DFT results

According to DFT-r2SCAN, the niobium–phosphorus anti-site defect pair in NbP (space group I4₁md) (charge: 0) has a formation energy of a close antisite pair of 5.92 eV.
According to DFT-r2SCAN, the arsenic–niobium anti-site defect pair in NbAs (space group I4₁md) (charge: 0) has a formation energy of a close antisite pair of 5.80 eV.